First-principles data

[PBEsol] ordered Ba0.25Sr0.75SnO2 (P1, triclinic) (remark: doubtful: the cell and its end members may not have kept one structure): energy of mixing from BaSnO2 and SrSnO2 in the P21/c structure = 7.343 meV/atom